- Ba2GeBi2 (space group P21/c): r2SCAN+rVV10 formation energy per atom -0.86 eV/atom
- Au12In5Si2 (space group C2/m): DFT-r2SCAN ρλ product along the least favorable axis 25.5 ×10⁻¹⁶ Ω m²
- ZrZnAl4 (space group Cmmm): DFT-r2SCAN absolute value of the nuclear quadrupole coupling constant of zinc 16.5 MHz, maximum zinc nuclear quadrupole resonance (NQR) frequency 4.94 MHz
- C10H10Cl2N2O2 (space group P21): r2SCAN+rVV10 average net Bader charge per C atom 0.34 e, average net Bader charge per H atom 0.10 e, average net Bader charge per O atom -1.19 e, average net Bader charge per N atom -0.75 e, average net Bader charge per Cl atom -0.25 e